r²SCAN+rVV10 gives the reaction O-InEt2* + H2O → O-InEt(OH)* + C2H6 (co-reactant's ligand exchange; following O-H* + InEt3 → O-InEt2* + C2H6; the grafted In is bonded to one O and one OH of the surface) on (101)-oriented alpha-cristobalite SiO2 with a silanol number of 4.9 OH/nm2 (all single silanols) (1.63 nm² cell) a ΔZPE (adsorbed reactants → transition state) of -0.12 eV, a vibrational zero-point contribution to the saddle-point energy relative to the reactants at infinite separation of -0.03 eV and a zero-point energy correction to the reaction energy (separated reactants to separated products) of 0.05 eV.
r²SCAN+rVV10 predicts that the etch step *ReBr3 + *Br → ReBr4(g) (the Re is an adatom, and takes Br from the terrace) on Re(0001) with 3.8 Br/nm² on the terrace (1.05 nm² cell) (remark: a structure isn't fully relaxed; other bonds change too) has a ZPE correction to Ea of -0.01 eV.